We ran PET-MAD-S 1.6+D3(BJ) (machine-learned potential) on Ag₂Al₂TeSe₃ (C2) and found that its transverse speed of sound in a polycrystal is 1.779 km/s and its elastic Debye temperature is 202.6 K.